At the HSE06 level, Ta8VMo [Cm] shows a formation energy from the elements of 0.0 eV atom⁻¹. According to rev-vdW-DF2, a sheet of WReS<sub>4</sub> [P-1] (1-layer) (remark: doubtful: it includes the strain energy of another functional's geometry) has a formation energy from the elements of -0.7 eV atom⁻¹. According to MACE-MPA-0 (machine-learned potential), Ca2AuAsO6 [C2/m] has a formation energy from the elements of -1.9 eV atom⁻¹. At the r2SCAN level, Sc2ZrIn [I4/mmm] shows a formation energy from the elements of -0.3 eV atom⁻¹. At the HSE06 level, MgScCuZn [F-43m] (remark: doubtful: it includes the strain energy of another functional's geometry) shows a formation energy from the elements of -0.3 eV atom⁻¹. At the r²SCAN+SOC level, ZrTaW<sub>4</sub> [P6<sub>3</sub>mc] (remark: doubtful: it includes the strain energy of another functional's geometry) shows a formation energy from the elements of 0.0 eV atom⁻¹. According to HSE06, Sc<sub>4</sub>InGa<sub>2</sub>N<sub>7</sub> [I4mm] (remark: doubtful: it includes the strain energy of another functional's geometry) has a formation energy from the elements of -1.2 eV atom⁻¹. At the MACE-MPA-0 (machine-learned potential) level, La<sub>4</sub>Zn<sub>4</sub>Al<sub>3</sub>In [Pm] shows a formation energy from the elements of -0.4 eV atom⁻¹. According to AM05, Hf<sub>4</sub>NbMoN<sub>6</sub> [Amm2] (remark: doubtful: it includes the strain energy of another functional's geometry) has a formation energy from the elements of -1.7 eV atom⁻¹. According to PET-MAD-S 1.6 (machine-learned potential), Y<sub>9</sub>ZnGa<sub>2</sub> [Cmmm] has a formation energy from the elements of -0.3 eV atom⁻¹. According to HSE06, Sc<sub>3</sub>Cu<sub>3</sub>Se<sub>4</sub>S<sub>2</sub> [Cm] has a formation energy from the elements of -1.4 eV atom⁻¹. According to HSE06, InAl3As3Sb [Cm] has a formation energy from the elements of -0.5 eV atom⁻¹. At the PBEsol+D3 level, PBr<sub>5</sub> [Pbcm] (remark: doubtful: it includes the strain energy of another functional's geometry) shows a formation energy from the elements of -0.6 eV atom⁻¹. Experimentally, it has a formation enthalpy of -276 kJ/mol (298 K, relative to white phosphorus). According to PBEsol, Mg<sub>4</sub>Zr<sub>4</sub>Pd<sub>3</sub>Pt<sub>5</sub> [Cm] has a formation energy from the elements of -0.8 eV atom⁻¹. According to PBEsol, TaRuRh<sub>2</sub> [Cmcm] has a formation energy from the elements of -0.5 eV atom⁻¹. According to MACE-MPA-0 (machine-learned potential), Ba2CuAg3O4 [C2/m] has a formation energy from the elements of -1.3 eV atom⁻¹.